Calculated properties

[DFT (r2SCAN)] In2PdZr (P4/mmm), neutral In self-interstitial, 32-atom cell, from the pure elements: E_f = 4.5 eV
[hybrid DFT (HSE06)] GeO8Zr3 (I-42m), Re dopant on a Zr site (4-fold site), 1 in 12: calculated largest energy gap near the Fermi level = 2.210 eV, calculated electronic gap between occupied and empty levels = 1.704 eV, total magnetic moment per cell = 1 μ_B, largest local spin magnetic moment μ_spin = 0.566 μ_B
[DFT (PBEsol)] Mn2NbGe (Ama2): heat of formation = -0.2 eV per atom
[mTASK] CdFHO, (010)-cut slab, about 11 Å thick (on the ordered crystal's own axes): IP = 6.7 eV
[HSEsol] Co6NbTa6 (R-3m): D(E) averaged from about 0.4 eV below to about 0.4 eV above E_F = 0.680 states/eV per atom
[DFT (PBEsol)] Rh4NiZn, (100) film, about 13 Å thick (on the ordered crystal's own axes), with Fe for the outermost Ni: magnetization M = 0.1 μB per atom
[optB88-vdW] Ni2PtSi3 (R3m): D(E) averaged from about 0.4 eV below to about 0.4 eV above E_F = 0.412 states/eV per atom
[PBEsol+DMFT] Co3Ir3NbW (Amm2), Rh dopant on an Ir site (site 1 of 2), 1 in 12: maximum PM-phase persistent d-shell moment = 0.337 μ_B, highest instantaneous on-site magnetic moment of the d electrons = 1.716 μ_B
[HSE06+D3] GaHgITe (P3m1), atomically thin sheet, 3 layers (remark: doubtful): E_vac − E_CBM = 3.6 eV
[vdW-DF3-opt2] Ga3InSe4, Al dopant on a Ga site (site 3 of 3) in a sheet, 1 in 12: IP = 6.1 eV
[DFT-LDA] As3In8Sb5 (R3m), neutral In vacancy (site 6 of 8), 48-atom cell, from the pure elements (remark: doubtful: it includes the strain energy of another functional's geometry): E_f = 2.5 eV
[DFT (r2SCAN)] NiSi3Zr3 (C2/m), Ge dopant on a Si site (next to 1 Ni, 1 Si and 7 Zr), 16.7% Ge: a = 9.886 Å, cell length b = 3.860 Å, c lattice constant = 13.00 Å, mean dopant–neighbour distance over the 9 closest atoms = 2.733 Å, volumetric strain based on volume per atom = 0.859 %